Calculated properties

DFT-HSE06 gives the (100) surface plane of Ag-In-Sn compound Ag2In3Sn2 in C2/m (film thickness 8.3 Å) a theoretical band gap of 0.00 eV. HISS predicts that a CuMg2As2O8(001) slab in P-1 (film thickness 12.4 Å) has a theoretical band gap of 5.16 eV. HSE12s predicts that ordered Ta0.25Nb0.75Au2 in Immm has a theoretical band gap of 0.00 eV. DFT-r2SCAN predicts that the (101) surface of CaSc4Zn5 in P4/mmm (9.9 Å film) has a theoretical band gap of 0.00 eV. DFT-PBEsol gives a RhLaPF(100) slab in P4/nmm (film thickness 7.8 Å) a theoretical band gap of 0.00 eV. DFT-r2SCAN predicts that the (001) surface of AgF3 in Pnma (8.4 Å film) has a theoretical band gap of 0.00 eV. HSE12s gives Mo3Rh in Pm-3n a theoretical band gap of 0.00 eV. DFT-HSE06 gives the (11-20) surface of Ce2O2S in P-3m1 (3.9 Å film) (remark: doubtful) a theoretical band gap of 2.29 eV.